DFT results

When orthorhombic V3TaC4 in Cmmm is calculated with DFT (PBE), the density of states within about 0.2 eV of the Fermi level is 0.500 states/eV per atom.

When tetragonal RuZrPb2O6 in P4mm (under an applied pressure of 7.5 GPa) is calculated with revTPSS, the density of states within about 0.2 eV of the Fermi level is 0.267 states/eV per atom, the spin polarisation near the Fermi level is -43.83 % and the largest spin moment on one atom is 1.231 μB.

When rhombohedral Bi2AlIn in R-3m is calculated with DFT-LDA, the density of states within about 0.2 eV of the Fermi level is 0.575 states/eV per atom and the mean Fermi velocity is 8.684 10⁵ m/s.

When tetragonal TaZrC2 in P4/mmm (+1.6% (001) biaxial strain) is calculated with DFT (PBEsol), the density of states within about 0.2 eV of the Fermi level is 0.289 states/eV per atom, the mean Fermi velocity is 7.452 10⁵ m/s, the energy relative to the unstrained cell is 12.02 meV/atom and the mean in-plane stress, positive in tension is 10.16 GPa.

We ran DFT (PBEsol) on hexagonal ZnAu in P63/mmc and found that its density of states within about 0.2 eV of the Fermi level is 0.257 states/eV per atom and its mean Fermi velocity is 10.59 10⁵ m/s.

When orthorhombic ReVTi in Imma is calculated with DFT-LDA, the density of states within about 0.2 eV of the Fermi level is 0.516 states/eV per atom.

We ran DFT (PBEsol) on HfNbCr2Mo4 in P4/mmm (-1% uniaxial strain along [001]) (remark: doubtful: the average over energy may be far from the value at the Fermi level itself, and can even change the other way) and found that its density of states within about 0.2 eV of the Fermi level is 0.666 states/eV per atom.

We ran DFT (PBE) on cubic ZnLi2Ge in F-43m (remark: doubtful) and found that its density of states within about 0.2 eV of the Fermi level is 0.040 states/eV per atom.

When monoclinic silicon carbide (SiC) in Cm (+0.8% [010] uniaxial strain) is calculated with DFT-LDA, the density of states within about 0.2 eV of the Fermi level is 0.211 states/eV per atom.

When monoclinic Sn2Ni3Au2 in Cm is calculated with DFT (r2SCAN), the density of states within about 0.2 eV of the Fermi level is 0.618 states/eV per atom.

We ran DFT (r2SCAN) on trigonal CuAg in P3m1 (-0.75% (11-20) biaxial strain) and found that its density of states within about 0.2 eV of the Fermi level is 0.272 states/eV per atom, its mean Fermi velocity is 11.85 10⁵ m/s and its mean in-plane stress, positive in tension is -1.172 GPa.

When orthorhombic calcium trisulfide (CaS3) in Pmm2 is calculated with DFT (PBEsol) (remark: doubtful), the density of states within about 0.2 eV of the Fermi level is 0.150 states/eV per atom and the mean Fermi velocity is 13.80 10⁵ m/s.